Computed values

We ran PET-OMat-S (machine-learned potential) on C5Ta3W2 (space group C2/m, No. 12) and found that its polycrystalline shear modulus in the Voigt-Reuss-Hill approximation is 182.9 GPa, its isotropic Young's modulus in the Voigt–Reuss–Hill (VRH) scheme is 460.4 GPa, its ν (Hill average) is 0.259, its longitudinal sound velocity v_l (polycrystalline) is 6.181 km/s, its polycrystalline shear wave velocity is 3.526 km/s and its Debye temperature from elastic constants is 525.2 K. We ran LAK on an ultrathin sheet of Te2W and found that its conduction band minimum below the vacuum level is 3.60 eV. We ran GGA-PBEsol on ordered Zr0.5Ti0.5Si2 (space group C2/m, No. 12) ((010) plane strained biaxially by +1%, remaining dimensions unchanged) and found that its density of electronic states g(E) within roughly 0.4 eV on either side of the Fermi level is 0.297 states/eV per atom, its elastic strain energy is 2.904 meV per atom and its average in-plane stress (tensile positive) is 3.013 GPa. We ran HSE06@PBE on orthorhombic S2Si and found that its theoretical direct gap E_g,dir is 4.148 eV.